With r2SCAN meta-GGA, we obtain for interstitial Fe (Fe_i) in alpha-quartz SiO2 (space group P3221) (net spin moment: 3 μB for charge -1, 2 μB for charge -2, metastable defect configuration for charge -1) (remark: such values missed their lab check) a lattice relaxation energy in charge state -1, starting from the relaxed structure of charge state -2 of 1.29 eV, a Huang–Rhys factor S for relaxation in charge state -1 from the geometry of charge state -2 of 44, an effective phonon energy ħΩ in charge state -1, along the -1/-2 configuration coordinate of 23 meV, a lattice relaxation energy in charge state -2, starting from the relaxed structure of charge state -1 of 1.37 eV, a Huang–Rhys factor S for relaxation in charge state -2 from the geometry of charge state -1 of 53 and an effective phonon energy ħΩ in charge state -2, along the -1/-2 configuration coordinate of 21 meV.
With r2SCAN meta-GGA, we obtain for interstitial Ir (Ir_i) in β-Si3N4 (net spin moment: 1 μB for charge -2, 0 μB for charge -3, metastable defect configuration for charge -3) (remark: one charge is never the lowest (negative U); such values missed their lab check) a lattice relaxation energy in charge state -2, starting from the relaxed structure of charge state -3 of 0.64 eV, a Huang–Rhys factor S for relaxation in charge state -2 from the geometry of charge state -3 of 8.4, an effective phonon energy ħΩ in charge state -2, along the -2/-3 configuration coordinate of 63 meV, a lattice relaxation energy in charge state -3, starting from the relaxed structure of charge state -2 of 0.69 eV, a Huang–Rhys factor S for relaxation in charge state -3 from the geometry of charge state -2 of 8.6 and an effective phonon energy ħΩ in charge state -3, along the -2/-3 configuration coordinate of 69 meV.